A neutral Ta-on-Ag antisite in Ta3Ag in Pm-3n (32-atom cell, Ag-rich) was studied in DFT-PBEsol, where its E_f equals -1.86 eV. Neutral H_i in MgCdSSe in R3m (28-atom cell, from the pure elements) was studied in MACE-MPA-0+D3(BJ) (machine-learned potential), where its E_f equals 1.17 eV. Within DFT-r2SCAN, neutral V_Ge (site 6 of 11) in Ge11C in P3m1 (36-atom cell, C-rich) (remark: doubtful: it includes the strain energy of another functional's geometry) is found to have an E_f of 1.45 eV. Within DFT (LDA), neutral Cd_Zn in ZnCdAsCl in R3m (28-atom cell, from the pure elements) (remark: doubtful: it includes the strain energy of another functional's geometry) is found to have an E_f of 0.19 eV. Within MACE-MPA-0+D3(BJ) (machine-learned potential), neutral V_Se in SnTiS3Se in P3m1 (24-atom cell, from the pure elements) is found to have an E_f of 1.34 eV. A neutral C vacancy (site 1 of 6) in SnSi5C6 in P3m1 (48-atom cell, from the pure elements) was studied in MACE-MPA-0 (machine-learned potential), where its E_f equals 3.26 eV. Within MACE-MPA-0+D3(BJ) (machine-learned potential), neutral V_O in ZnMgO2 in P-4m2 (32-atom cell, from the pure elements) is found to have an E_f of 5.42 eV. Neutral Ge_Sn (next to 1 Ge and 3 Sn) in Sn2GeSi in R3m (28-atom cell, from the pure elements) was studied in PET-OMat-S (machine-learned potential), where its E_f equals -0.23 eV.